DFT results

* rock-salt SrO with 2 Be for Sr in 16 formula units, one quasi-random cell, stress-free, space group P-1: r2SCAN+rVV10 (remark: not checked against measurements) mean Be–X distance (X = bonded atom) 1.600 Å, shortest Be–ligand distance 1.582 Å, Be effective coordination number 3, largest beryllium shift from the ideal position 1.30 Å, mean Sr–X distance (X = bonded atom) 2.540 Å, shortest Sr–ligand distance 2.351 Å